DFT results

GeSiC2 in R3m, +0.5% biaxial strain in the (11-20) plane | PBE0@PBE | theoretical electronic band gap 2.84 eV
IrCuAl2 in P4/mmm, -1% biaxial strain in the (100) plane | r2SCAN | theoretical electronic band gap 0.00 eV
TaNbP2 in Imm2, +1% uniaxial strain along [010] | MACE-MPA-0 (machine-learned potential) | elastic strain energy 1.419 meV per atom | uniaxial stress σ (positive in tension) 2.921 GPa
NaAgGeO3 in Pmm2 | PBE | volume 14.9 A^3/atom